Formula, Case, Method, Remark, Standard Gibbs energy change at 25 °C [kJ/mol]
"the aqueous conversion of [Zr(C2H5O7P2)(OH)(H2O)4] (dodecahedral, singlet, ligand bound by 3 phosphoryl O, protonated at alcohol O and phosphoryl O) to [Zr(C2H5O7P2)(OH)(H2O)3] (pentagonal bipyramidal, singlet, ligand bound by 3 phosphoryl O, protonated at alcohol O and phosphoryl O)", "balanced by liquid water; ligand, in any protonation state: 1-hydroxyethane-1,1-diphosphonate", r²SCAN-D4/SMD//B3LYP-D4 with no outer waters, not checked against measurements, -1.4